| Formula | System | Functional | Remark | Shortest C–F bond length [Å] | Maximum bond distance r_max(C–F) [Å] | Bond distance R(C–C) [Å] | Height above the topmost non-hydrogen atom of the adsorbate-free surface [Å] |
|---|---|---|---|---|---|---|---|
| clean monoclinic HfO2(-111) surface | C atom (in C2F3O2; bonded to 3 F and C) of reacted CF3COOH (split into C2F3O2 (on Hf) and H (on O)), coverage 0.76 per nm² | r2SCAN+rVV10 | other products may be lower | 1.33 | 1.35 | 1.55 | 2.7 |